## single rhodium adatom on rhodium (111) with molybdenum on a quarter of the top-layer lattice sites
DFT-PBEsol results
remark: the added element's arrangement is assumed
nearest Rh neighbor distance in the transition-state geometry of the most favorable hop: 2.41 Å
perpendicular height at the transition state for the most favourable hop, referenced to the clean surface's highest atom: 1.92 Å
Bader partial charge at the lowest-barrier hop's transition state: -0.06 e
adatom spin moment magnitude (Hirshfeld) at the lowest-barrier hopping saddle point: 0.00 μB